{"compound": "Mn₂Fe₂Si", "space_group": "P2₁2₁2₁, orthorhombic", "method": "r²SCAN", "crystallographic density D_x [g/cc]": 6.54, "E_coh [eV/atom]": 4.23, "total DOS at the Fermi energy [per eV per atom]": 0.468}
{"compound": "LuHfF₇", "space_group": "Imm2, orthorhombic", "method": "r²SCAN", "crystallographic density D_x [g/cc]": 5.91, "decomposition energy ΔE_d (compound minus competing phases) [meV atom⁻¹]": 56, "E_coh [eV/atom]": 6.03}